DFT results

| formula | space group | case | functional | result |
|---|---|---|---|---|
| TaMoS2Se2 | P3m1 | at 1.5 GPa | PBE+D3(BJ) | lattice parameter a 3.274 angstrom; c-axis lattice parameter 12.14 angstrom; theoretical density 7.354 g/cm^3; avg. NN distance rNN 2.470 angstrom |
| Rb3NiSn4 | Pmmn | - | DFT (PBE) | lattice parameter a 7.398 angstrom; b 13.77 angstrom; c-axis lattice parameter 6.155 angstrom |